Simulation summary

Q: What does ωB97M-V//r²SCAN+rVV10 with a CCSD(T) cluster correction give for the etch step (*O)3Si(OH) + HF(g) + HF(g) → (*O)2SiF(OH) + *OH + HF(g) (HF breaking the Si-O back bond, with a second HF as the proton's relay) on α-cristobalite SiO2(101) with 4.9 single Si-OH groups per nm² (1.63 nm² cell) (remark: r2SCAN+rVV10 missed its lab check on barriers)?
A: The Ea from the adsorbed state is 1.61 eV, the transition-state energy vs. reactants at infinite separation is 0.44 eV and the reverse barrier from the adsorbed products is 0.91 eV.